DFT results

Task: estimate the DFT-r2SCAN result for Ti5Ge3 [I4/mcm].
Answer: average atomic basin volume of titanium from Bader analysis 12.3 Å^3 and average atomic basin volume of germanium from Bader analysis 22.3 Å^3

Q: What does DFT-r2SCAN give for Pd15PtCu4 [P4/mmm]?
A: The average atomic basin volume of palladium from Bader analysis is 15.0 Å^3, the average atomic basin volume of platinum from Bader analysis is 16.7 Å^3 and the average atomic basin volume of copper from Bader analysis is 11.2 Å^3.

Task: estimate the DFT-r2SCAN result for Co2ScYGe2 [P-3m1].
Answer: average atomic basin volume of yttrium from Bader analysis 16.2 Å^3, average atomic basin volume of scandium from Bader analysis 9.9 Å^3, average atomic basin volume of cobalt from Bader analysis 15.7 Å^3 and average atomic basin volume of germanium from Bader analysis 22.2 Å^3

Task: estimate the DFT-r2SCAN result for PdIr4Ta5 [P4/mmm].
Answer: average atomic basin volume of tantalum from Bader analysis 13.2 Å^3, average atomic basin volume of iridium from Bader analysis 18.7 Å^3 and average atomic basin volume of palladium from Bader analysis 18.1 Å^3